{"formula": "YRh3Ga2 intermetallic", "sg": "#74", "xc": "DFT (r2SCAN)", "formation enthalpy [eV/atom]": -0.83}
{"formula": "sodium barium vanadium selenide (Na3Ba2V2Se8)", "sg": "#1", "xc": "DFT (r2SCAN)", "formation enthalpy [eV/atom]": -1.34}
{"formula": "PdSiBr7", "sg": "#2", "xc": "r2SCAN+rVV10", "formation enthalpy [eV/atom]": -0.62}
{"formula": "NaYb4O4F", "sg": "I4/m", "xc": "DFT (r2SCAN)", "formation enthalpy [eV/atom]": -3.03}